DFT results

We ran PBE+D3(BJ) on a neutral interstitial H atom (H_{i}) in wurtzite GeC (48-atom cell, Ge-rich) (remark: doubtful: it includes the strain energy of another functional's geometry) and found that its formation energy E_f is 2.79 eV.
We ran PBE+D3 on a neutral P interstitial (P_{i}) in tetragonal GaP (space group I-4m2, #119) (under +1.2% of biaxial strain in the (001) plane, 32-atom cell, P-rich) (remark: doubtful: it includes the strain energy of another functional's geometry) and found that its formation energy E_f is 3.64 eV.
When a neutral interstitial Cu atom (Cu_{i}) in trigonal Al3P2As (space group P3m1, #156) (24-atom cell, from the pure elements) is calculated with PBEsol, the formation energy E_f is 1.52 eV.
We ran SevenNet-l3i5 (machine-learned potential) on a neutral Si interstitial in diamond cubic Si (space group Fd-3m) (54-atom cell, from the pure elements) and found that its formation energy E_f is 3.51 eV.
When a neutral missing O atom (v_{O}) (site 3 of 3) in theta-Al2O3 (space group C2/m, #12) (30-atom cell, Al-rich) is calculated with PBEsol, the formation energy E_f is 1.63 eV.
We ran r²SCAN on a neutral Te-on-Nb antisite in Nb3Te4 (space group P63/m) (28-atom cell, Nb-rich) and found that its formation energy E_f is 3.56 eV.
We ran PBEsol on a neutral missing Si atom (v_{Si}) (site 5 of 6) in tetragonal SnSi11 (space group P-4m2, #115) (24-atom cell, Sn-rich) and found that its formation energy E_f is 3.10 eV.
When a neutral O interstitial (O_{i}) in orthorhombic TaPb2ScO6 (space group Amm2, #38) (30-atom cell, from the pure elements) is calculated with PW91 (remark: doubtful: it includes the strain energy of another functional's geometry), the formation energy E_f is 0.95 eV.
We ran PET-OMat-S+D3(BJ) (machine-learned potential) on neutral Al on the B site (Al_{B}) (4-fold site) in tetragonal InB5Al2N8 (space group I-4m2, #119) (32-atom cell, from the pure elements) and found that its formation energy E_f is -1.36 eV.
When a neutral missing Mo atom (v_{Mo}) in β-MoSi2 (27-atom cell, Mo-rich) is calculated with PBEsol, the formation energy E_f is 3.20 eV.
We ran PBEsol on a neutral missing H atom (v_{H}) in cubic AlFe3H (space group Pm-3m, #221) (40-atom cell, from the pure elements) and found that its formation energy E_f is 0.21 eV.
We ran PET-OMat-S (machine-learned potential) on neutral In on the Al site (In_{Al}) (site 1 of 2) in orthorhombic Al3In3Sc2N8 (space group Cmm2, #35) (32-atom cell, from the pure elements) and found that its formation energy E_f is 2.77 eV.
When a neutral missing S atom (v_{S}) in a sheet of Ge2SSe (32-atom cell, from the pure elements) is calculated with LDA (remark: doubtful), the formation energy E_f is 2.41 eV.
When neutral In on the Ga site (In_{Ga}) in trigonal GaInBAs3 (space group P3m1, #156) (24-atom cell, from the pure elements) is calculated with LDA (remark: doubtful: it includes the strain energy of another functional's geometry), the formation energy E_f is 0.36 eV.
We ran r²SCAN on a neutral missing H atom (v_{H}) in tetragonal KRb3H2F2 (space group I4/mmm, #139) (32-atom cell, from the pure elements) and found that its formation energy E_f is 1.14 eV.
We ran MACE-MPA-0 (machine-learned potential) on a neutral interstitial H atom (H_{i}) in monoclinic Al4GeO8 (space group C2/m, #12) (26-atom cell, from the pure elements) and found that its formation energy E_f is 0.49 eV.
We ran PBE on a neutral interstitial Li atom (Li_{i}) in willemite-II Si3N4 (space group I-43d, #220) (28-atom cell, N-rich) (remark: doubtful: it includes the strain energy of another functional's geometry) and found that its formation energy E_f is 4.65 eV.
We ran PBEsol on a neutral Al-on-In antisite (site 4 of 5) in In5AlP4As2 (space group P3m1) (36-atom cell, from the pure elements) (remark: doubtful) and found that its formation energy E_f is -0.66 eV.
When a neutral missing Ca atom (v_{Ca}) in rock-salt CaSe (32-atom cell, Se-rich) is calculated with PBEsol, the formation energy E_f is 2.59 eV.
We ran PET-OMat-S+D3(BJ) (machine-learned potential) on neutral P on the Ni site (P_{Ni}) in monoclinic NiPS3 (space group C2/m, #12) (30-atom cell, from the pure elements) and found that its formation energy E_f is 1.22 eV.
When a neutral missing N atom (v_{N}) (next to 6 Sc) in cubic TiSc3N4 (space group Pm-3m, #221) (32-atom cell, from the pure elements) is calculated with PBE, the formation energy E_f is 3.66 eV.
When a neutral As vacancy (site 2 of 5) in Ga3Al3As5Sb (space group P1) (24-atom cell, from the pure elements) is calculated with revPBE (remark: doubtful: it includes the strain energy of another functional's geometry), the formation energy E_f is 3.14 eV.
When a neutral Hf vacancy (site 2 of 2) in MgZnHf2O6 (space group R3) (40-atom cell, from the pure elements) is calculated with SevenNet-0 (machine-learned potential), the formation energy E_f is 15.12 eV.
We ran PBEsol on a neutral missing Al atom (v_{Al}) (next to 11 Al and 1 Ni) in triclinic Al7Ni (space group P-1, #2) (32-atom cell, Ni-rich) and found that its formation energy E_f is 0.47 eV.
When neutral Pt on the Sn site (Pt_{Sn}) in monoclinic PtSnTe4 (space group P2/m, #10) (24-atom cell, from the pure elements) is calculated with SevenNet-l3i5 (machine-learned potential) (remark: doubtful: it includes the strain energy of another functional's geometry), the formation energy E_f is -0.99 eV.
We ran LDA on neutral Ge on the C site (Ge_{C}) (next to 1 Si) in trigonal Sn2Si3C4Ge (space group P3m1, #156) (40-atom cell, from the pure elements) (remark: doubtful: it includes the strain energy of another functional's geometry) and found that its formation energy E_f is 2.19 eV.
We ran PET-OMAD-S (machine-learned potential) on a neutral S vacancy (site 2 of 4) in Ta3NbS8 (space group Cm) (24-atom cell, from the pure elements) (remark: doubtful: it includes the strain energy of another functional's geometry) and found that its formation energy E_f is 3.01 eV.
We ran LDA on neutral W on the Mo site (W_{Mo}) (site 2 of 2) in orthorhombic ReMo2WS8 (space group Pmm2, #25) (24-atom cell, from the pure elements) (remark: doubtful: it includes the strain energy of another functional's geometry) and found that its formation energy E_f is 0.10 eV.
We ran LDA on a neutral Ni vacancy (site 1 of 2) in CoNi3Si8 (space group Cmmm) (24-atom cell, from the pure elements) (remark: doubtful: it includes the strain energy of another functional's geometry) and found that its formation energy E_f is 2.78 eV.
When a neutral Al vacancy (v_{Al}) (site 1 of 2) in dhcp Al (48-atom cell, from the pure elements) is calculated with EAM (force field), the formation energy E_f is 0.73 eV.
When a neutral C interstitial (C_{i}) in rhombohedral Zn3CS (space group R32, #155) (30-atom cell, from the pure elements) is calculated with PBE, the formation energy E_f is 1.60 eV.
We ran SevenNet-l3i5 (machine-learned potential) on a neutral C interstitial (C_{i}) in trigonal W2NbC2N (space group P3m1, #156) (24-atom cell, from the pure elements) and found that its formation energy E_f is 4.31 eV.